First-principles data

crystal & case & theory & remark & mean abs(C_Q) of In-115 over all sites [MHz] & site-averaged magnitude of the ¹¹⁵In NMR quadrupolar coupling C_Q (14 sites with 5 O in the first coordination shell) [MHz] & site-averaged magnitude of the ¹¹⁵In NMR quadrupolar coupling C_Q (10 sites with 6 O in the first coordination shell) [MHz] \\
\hline
amorphous In-Zn oxide (In:Zn = 1:2) & 24 In atoms, defect-free, quenched sample 4 & r²SCAN & such values missed their lab check, which had only other elements; a learned potential made the glass & 182 & 171 & 197 \\